Simulation summary

Q: What does HSE06 on r2SCAN+rVV10 geometries give for NaCl-type CaO with 8 Zn substituted for Ca per 16 formula units (a single unstressed quasi-random cell) (remark: not checked against measurements)?
A: The E − [0.5 E(rs-CaO) + 0.5 E(wz-ZnO)] is 233.2 meV per formula unit.